Computed values

Q: What does r2SCAN+rVV10 give for Ca$_{5}$KSb$_{3}$ (No. 129)?
A: The max. atomic moment is 0.10 μB, the spontaneous magnetization is 0.00 T and the energy of the lowest non-ferromagnetic order relative to the ferromagnetic state is 12 meV per magnetic atom.

Q: What does r2SCAN+rVV10 give for InPb$_{2}$Te$_{2}$I (No. 63)?
A: The mean atomic volume is 34.5 A^3/atom.

Task: estimate the r2SCAN+U result for FeMgGe$_{2}$O$_{6}$ (No. 15).
Answer: shear modulus of elasticity 64 GPa and elastic modulus 165 GPa

Task: estimate the r²SCAN result for Rh$_{3}$Ca$_{4}$H$_{12}$ (No. 229).
Answer: mass density 4.18 g cm⁻³, energy relative to competing phases -22 meV/atom, crystal binding energy relative to isolated atoms 3.45 eV atom⁻¹ and DOS at E$_{F}$ 0.13 per eV per atom

Q: What does HSE give for Al$_{3}$Ga$_{3}$Au$_{2}$Ag$_{4}$O$_{12}$ (No. 12)?
A: The calculated minimum direct band gap is 2.39 eV, the calculated energy gap including spin-orbit interaction is 2.34 eV, the mass density is 7.83 g cm⁻³ and the energy relative to competing phases is 3 meV/atom.

Task: estimate the r²SCAN result for Ca2Zr4C3O3 (P21/m).
Answer: mass density 5.58 g cm⁻³, energy relative to competing phases 36 meV/atom, crystal binding energy relative to isolated atoms 6.91 eV atom⁻¹ and DOS at E$_{F}$ 0.09 per eV per atom

Task: estimate the r²SCAN result for NaIrS2 (P-3m1).
Answer: bulk elastic modulus 81 GPa

Task: estimate the r²SCAN result for GaMg$_{6}$AgSe$_{8}$ (No. 216).
Answer: net spin moment 0.00 Bohr magnetons per atom

Q: What does r2SCAN+rVV10 give for Ca(O2)2 (I41/amd) (remark: the magnetic order is undecided)?
A: The max. atomic moment is 0.36 μB, the spontaneous magnetization is 0.37 T, the absolute value of the spin polarization at E$_{F}$ is 100 % and the energy of the lowest non-ferromagnetic order relative to the ferromagnetic state is 0.0 meV per magnetic atom.

Task: estimate the r2SCANh result for OsSn$_{4}$Ti$_{15}$O$_{40}$ (No. 2) (remark: the magnetic order is undecided).
Answer: net spin moment 0.03 Bohr magnetons per atom

Q: What does r2SCAN+U give for Pu$_{6}$CuRb$_{5}$Cl$_{36}$ (No. 146)?
A: The E$_{f}$ is -1.74 eV atom⁻¹.

Q: What does the study of adsorption in HSE06 (starting from r2SCAN's structures) give for the (100) facet of VTa$_{7}$Ni$_{4}$O$_{24}$ (No. 1) (slab: large) (remark: on one of two sides that nearly tie)?
A: The ΔE$_{ads}$(CO) at the HSE06 level is -0.51 eV.

Q: What does r2SCAN+rVV10 give for Ge$_{9}$Se$_{2}$ (No. 164)?
A: The E$_{f}$ is -0.04 eV atom⁻¹.

Q: What does r²SCAN give for NaLi5Ga7AlSb2Te12 (P1)?
A: The bulk elastic modulus is 33 GPa.

Q: What does r²SCAN give for Mo$_{2}$SnF$_{8}$ (No. 2)?
A: The max. atomic moment is 1.68 μB, the spontaneous magnetization is 0.00 T and the energy of the lowest non-ferromagnetic order relative to the ferromagnetic state is -30 meV per magnetic atom.

Task: estimate the r²SCAN result for Dy4O5S (P-3m1) (remark: 4f levels left out).
Answer: calculated minimum direct band gap 3.85 eV